We ran hybrid DFT (HSE06) on Rb2Pb2O3 in I213 and found that its theoretical least direct gap is 2.57 eV. We ran r²SCAN+U on monoclinic CrV2O7 in C2, No. 5 and found that its volume is 13 Å³ per atom.